DFT results

compound  space group  system  functional  remark  result  measured
FeZn6  Fm-3m  Mn substituting for Fe, 1 in 4  DFT-PBEsol  -  a-axis lattice constant 7.339 Å; average nearest-neighbor distance at the 12-coordinate dopant site 2.599 Å; lattice volume change on a per-atom basis 0.260 %  -
Hf$_{2}$ZrSe$_{6}$  C2/m, #12  2D sheet, 1 layer  DFT (LDA)  -  calculated minimum direct band gap 0.489 eV  -
Co$_{3}$Al  P$\bar{6}$m2, #187  (11$\bar{2}$0) facet, 6.4 Å film  DFT-r2SCAN  -  magnetic moment per atom 1.29 Bohr magnetons per atom  -
YCo2P2  P4/nmm  (100) surface, 3.9 Å film  DFT-PBEsol  doubtful  spin polarisation near the Fermi level -27.79 %  -
TiNb$_{3}$Co$_{8}$  P3m1, #156  zirconium dopant on a niobium site (Zr$_\text{Nb}$) (next to 12 Co and 4 Nb), 1 in 9  DFT-PBEsol  -  substitution energy -0.35 eV  -
PdNi$_{4}$  C2/m, #12  (001) facet, 15.9 Å film  DFT-PBEsol  -  work function Φ 4.74 eV  -
YNbN2O  Pmc21  (010) surface, 12.3 Å film  HISS  -  electron affinity χ 2.74 eV  -
Ca$_{3}$Au$_{9}$Sn$_{2}$  C2/m, #12  -  r2SCAN+SOC  -  density of states within about 0.4 eV of the Fermi energy 0.360 states/eV per atom  -
Zr$_{4}$SnPN$_{2}$  P$\bar{6}$m2, #187  -  DFT-r2SCAN  -  formation energy per atom -1.44 eV/atom  -
Cu2Ni3Ge2  R-3m  neutral H interstitial, 28-atom cell  AM05  -  density of states within about 0.4 eV of the Fermi energy 0.417 states/eV per atom  -
ordered GeSe$_{0.5}$Te$_{0.5}$  R3m, #160  bromine dopant on a tellurium site (Br$_\text{Te}$), 1 in 7  DFT-r2SCAN  -  calculated largest E$_{g}$ near the Fermi energy 0.737 eV; calculated electronic gap between occupied and empty levels 0.000 eV  -
EuGe2-type barium disilicide  -  -  DFT (LDA)  -  calculated E$_{g}$ 0.00 eV  BaSi2 (orthorhombic): band gap = 1.3 eV (polycrystal, resistivity vs temperature)
AlPSiS  -  neutral antisite sulfur on the phosphorus sublattice (S$_\text{P}$) in a sheet, 48-atom cell  DFT-r2SCAN  doubtful: the cell's symmetry or starting geometry may have kept it from a lower structure  work function Φ 4.38 eV  -
NiCu$_{4}$Al$_{2}$  Cm, #8  (010) facet, 3.6 Å film  DFT-HSE06  doubtful: it includes the strain energy of another functional's geometry  surface energy σ 1.59 J/m2  -
HfPtGe  Pnma  neutral Ge vacancy, 24-atom cell, from the pure elements  vdW-DF3-opt1  doubtful: it includes the strain energy of another functional's geometry  defect formation energy 2.16 eV  -
Pt3B2  R-3c  -  DFT-r2SCAN  -  bulk modulus B 257 GPa  -
BaY2O4  Fd-3m  neutral Y interstitial, 28-atom cell, from the pure elements  AM05  doubtful: it includes the strain energy of another functional's geometry  defect formation energy 2.90 eV  -
La$_{3}$Ni$_{2}$Si$_{3}$  Cmcm, #63  (010) facet, 10.9 Å film  N12  doubtful: it includes the strain energy of another functional's geometry  surface energy σ 1.00 J/m2  -
ordered In$_{0.875}$Ga$_{0.125}$Se  -  2D sheet  DFT-PBEsol  doubtful  valence band maximum below the vacuum level 6.01 eV  -
Sc$_{8}$RuCu$_{2}$  C2/m, #12  (110) facet, 4.5 Å film  rev-vdW-DF2  -  density of states within about 0.2 eV of the Fermi energy 1.395 states/eV per atom  -
BaPtNiAl$_{5}$  Imm2, #44  (100) facet, 6.2 Å film  DFT-r2SCAN  -  work function Φ 3.71 eV  -
ordered Ba$_{1.5}$Sr$_{0.5}$Si$_{3}$  Amm2, #38  -  DFT-PBEsol  -  mean atomic volume 25.9 Å³/atom  -
Ba$_{2}$SrFeO$_{6}$  I4/m, #87  -  DFT-PBEsol  -  density of states within about 0.4 eV of the Fermi energy 0.513 states/eV per atom; spin polarisation near the Fermi level -54.76 %; largest local magnetic moment (spin contribution) 2.278 Bohr magnetons  -
V$_{5}$Al$_{2}$  C2/m, #12  (001) facet, 13.2 Å film  DFT-HSE06  -  calculated E$_{g}$ 0.00 eV  -
MnFeAu4Pd3  Cm  -  DFT-HSE06  -  magnetic moment per atom 0.94 Bohr magnetons per atom  -
Cu$_{2}$NiSnO$_{4}$  P2/m, #10  -  r2SCANh  -  calculated largest E$_{g}$ near the Fermi energy 1.672 eV; calculated electronic gap between occupied and empty levels 1.672 eV; largest local magnetic moment (spin contribution) 1.718 Bohr magnetons  -
GaIn3AlN5  Imm2  -  HSE12s  -  calculated E$_{g}$ 1.55 eV  -
half-Heusler ZrNiBi  -  -  r2SCAN+rVV10  -  density of states within about 0.4 eV of the Fermi energy 0.671 states/eV per atom  -
SrPdAuAsBi  P4/nmm, #129  -  DFT-r2SCAN  -  a-axis lattice constant 4.762 Å; c 10.61 Å; crystal density 9.314 g/cm3; nearest-neighbor distance averaged over all atoms 2.846 Å; mean separation ⟨d⟩ between bismuth and its 5 closest neighbors 2.765 Å  -
Pt$_{3}$In$_{2}$Sb  Cmcm, #63  (010) facet, 10.6 Å film  HISS  doubtful  density of states within about 0.2 eV of the Fermi energy 0.384 states/eV per atom  -
KTlCdSnTe4  I222  (010) surface, 8.4 Å film  DFT-HSE06  -  surface energy σ 0.12 J/m2  -
PdGeSe$_{4}$  -  2D sheet  TASK  -  valence band maximum below the vacuum level 5.84 eV  -